First-principles data

CoSi2 (No. 225), Ir_Si | RPBE (remark: not checked against measurements) | ΔE_f relative to the most stable Ir site (Co-rich limit set by E_f = 0 for a native defect) 1.03 eV | ΔE_f relative to the most stable Ir site (Si-rich limit set by E_f = 0 for a native defect) 2.39 eV | defect formation energy relative to the lowest-energy Ir site, with chemical potentials halfway between their extremes 1.71 eV